## transition state of the gas-phase ligand exchange SiH2(CH3)(N(CH3)2) + AlH3 → SiH3N(CH3)2 + AlH2(CH3), reaction path with spin multiplicity 1
ωB97X-D3(BJ) results
Al-C distance (forming bond): 2.06 angstrom
Mayer bond order of the incipient Al···C bond: 0.66

## intermediate of the gas-phase ligand exchange NiCp(NO) + AlH3 → NiH(NO) + AlH2Cp, on the singlet surface, new bonds made with the old ones still present
ωB97X-D3(BJ) results
remark: spin-contaminated
r_Al–C (bond formed during the reaction): 2.13 angstrom
Al-C Mayer bond order (bond formed by the reaction): 0.75

## TS of the protolysis Al(C2H5)2(NH2)(g) + NH3(g) → Al(C2H5)(NH2)2(g) + C2H6(g), reaction path with spin multiplicity 1
ωB97X-D3(BJ) results
interatomic distance R(Al-C) of the cleaving bond: 2.17 angstrom
Al-C Mayer bond order (breaking bond): 0.58
interatomic distance R(H-N) of the cleaving bond: 1.31 angstrom
H-N Mayer bond order (breaking bond): 0.43
Al-N distance (forming bond): 1.93 angstrom
Mayer bond order of the incipient Al···N bond: 0.68

## transition state of the gas-phase ligand exchange Pt(CH3)2(cod) + Al(CH3)2Cl → Pt(CH3)(cod)Cl + Al(CH3)3, singlet path; cod: 1,5-cyclooctadiene
ωB97X-D3(BJ) results
Al-C distance (forming bond): 2.01 angstrom
Mayer bond order of the incipient Al···C bond: 0.85

## transition state of the gas-phase ligand exchange AlH(CH3)2 + Si(CH3)3(N(CH3)2) → AlH(N(CH3)2)(CH3) + Si(CH3)4, reaction path with spin multiplicity 1
ωB97X-D3(BJ) results
interatomic distance R(Al-C) of the cleaving bond: 2.11 angstrom
Al-C Mayer bond order (breaking bond): 0.60
interatomic distance R(Si-N) of the cleaving bond: 2.06 angstrom
Si-N Mayer bond order (breaking bond): 0.58
Al-N distance (forming bond): 1.91 angstrom
Mayer bond order of the incipient Al···N bond: 0.65

## ligand-exchange intermediate for Ti(CH3)Cl3(g) + Al(C2H5)3(g) → Ti(C2H5)Cl3(g) + Al(C2H5)2(CH3)(g), on the singlet surface, new bonds made with the old ones still present
ωB97X-D3(BJ) results
r_Al–C (bond formed during the reaction): 2.02 angstrom
Al-C Mayer bond order (bond formed by the reaction): 0.73

## gas-phase protolysis AlH(CH3CH(CH3)O)(CH3) + H2 → AlH2(CH3CH(CH3)O) + CH4
ωB97X-D3(BJ) results
d(Al-C) for the reacting bond of reactant 1: 1.94 angstrom
Mayer bond index for the Al-C bond that reacts in the first reactant: 1.09
Hirshfeld stockholder charge of the first reactant's aluminum atom: 0.58 e
H-H bond length (reacting bond, second reactant): 0.76 angstrom
Mayer bond index of the reacting H–H bond of the second reactant: 1.00

## the transition state of the gas-phase ligand exchange Pt(MeCp)(CH3)3 + Al(C2H5)3 → Pt(C2H5)(MeCp)(CH3)2 + Al(C2H5)2(CH3), singlet path, step 1 of 2
ωB97X-D3(BJ) results
r_Al–C (bond formed during the reaction): 2.35 angstrom
Al-C Mayer bond order (bond formed by the reaction): 0.34